First-principles data

formula, space group, system, functional, remark, result
SnBiSbSe4, R3m, "neutral Sn-on-Se antisite (next to 3 Bi and 3 Sb), 28-atom cell, from the pure elements", SCAN, doubtful: it includes the strain energy of another functional's geometry, ΔEf 1.8 eV
ordered Cs₀.₇₅Rb₀.₂₅Br₀.₅I₀.₅, R-3m, -, PBEsol, -, direction-averaged hole mass mh (harmonic mean) 1.918 m_e